First-principles data

Task: estimate the r²SCAN+rVV10 result for 2H-lead iodide (P-3m1).
Answer: effective mass of holes in the a–b plane 1.2 m_e and hole eff. mass (c direction) 0.88 m_e

Task: estimate the r²SCAN+rVV10 shifted to the HSE06 gap result for Cs4Na2BiSb (P-6m2).
Answer: long-wavelength refractive index 2.70, high-frequency dielectric constant 7.27, refractive index n (λ = 589 nm) 3.12, Δn (long-wavelength limit) 0.126, birefringence value (Δn) at λ = 589 nm 0.303 and energy at which direct absorption first reaches 1 per micrometre 1.12 eV

Task: estimate the DFT-r2SCAN result for Rb2Ti6O13 (C2/m).
Answer: bulk modulus K 130 GPa

Q: What does r²SCAN+rVV10 give for AsBa2CuP (Pmmn)?
A: The 450 nm reflectance is 30 %, the 550 nm reflectance is 33 %, the 633 nm reflectance is 30 % and the 650 nm reflectance is 30 %.

Task: estimate the DFT-r2SCAN result for FeMn (Imma).
Answer: largest magnetic moment from the spin density integrated over an atomic sphere 3.41 μB

Task: estimate the DFT-r2SCAN result for Ag4La5Ru (P4/mmm).
Answer: 5d orbital population per La atom (occupied states) 2.3, normalized first moment of the occupied La 5d projected density of states about E_F -1.79 eV, 4f orbital population per La atom (occupied states) 0.2, normalized first moment of the occupied La 4f projected density of states about E_F -1.49 eV, 4d orbital population per Ru atom (occupied states) 7.4 and normalized first moment of the occupied Ru 4d projected density of states about E_F -1.70 eV

Q: What does r²SCAN+rVV10 give for ordered K0.75Na0.25Se (Immm)?
A: The electron effective mass along b is 0.13 m_e and the conduction-band effective mass along a is 2.0 m_e.

Task: estimate the DFT-r2SCAN result for CaMg5Sn2 (Immm).
Answer: mean imaginary dielectric constant ε₂ due to interband transitions at wavelengths of 800 to 2500 nm 22

Q: What does DFT-r2SCAN give for Fe4IrZr (F-43m)?
A: The N(E_F) is 0.77 per eV per atom.

Task: estimate the r²SCAN+rVV10 result for AlBa2MgPd2 (Ibam).
Answer: ρλ along the worst axis 68.2 ×10⁻¹⁶ Ω m²

Task: estimate the DFT-r2SCAN result for AuMg2Zn6 (C2/m).
Answer: 5d orbital population per Au atom (occupied states) 9.8, normalized first moment of the occupied Au 5d projected density of states about E_F -5.36 eV, 3d orbital population per Zn atom (occupied states) 10 and normalized first moment of the occupied Zn 3d projected density of states about E_F -7.82 eV

Task: estimate the DFT-r2SCAN result for Au7Sn3Y3 (P6_3/m).
Answer: 4d orbital population per Y atom (occupied states) 2.2, normalized first moment of the occupied Y 4d projected density of states about E_F -2.92 eV, 5d orbital population per Au atom (occupied states) 9.6, normalized first moment of the occupied Au 5d projected density of states about E_F -4.90 eV, 5s orbital population per Sn atom (occupied states) 1.5 and normalized first moment of the occupied Sn 5s projected density of states about E_F -7.69 eV